a mean-field microkinetic model on r2SCAN+rVV10//rev-vdW-DF2 (worse than guessing on published processes) run on thermal ALD of Cu on Cu(111) from Cu(dmap)2, then Si2H6, doses: 10 Pa for 2 s then 100 Pa for 10 s, with 5 s purges, dmap: 1-dimethylamino-2-propoxide (remark: this model missed its lab check; depends on steps whose barriers are unknown; the precursor already loosens a ligand as it lands; the model has no sink for the precursor's carbon, so any that stays limits growth; unlimited, CVD-like growth from an endless supply of gas, with solid Si favoured) finished: net Cu growth per cycle (100 °C) = 330 atoms/nm², net Cu growth per cycle (200 °C) = 5500 atoms/nm²